Computed values

C at the Σ = 9 (221)[1-10] symmetric tilt grain boundary in fcc Rh, 1.15 solute atoms per nm² by DFT-r2SCAN (remark: this method missed its lab check) -> segregation energy from its most stable site in bulk Rh (negative if bound) (most stable site) -0.65 eV